First-principles data

With BLYP, we obtain for beta-quartz silica an energy relative to the C2221 phase of 15.83 meV atom⁻¹.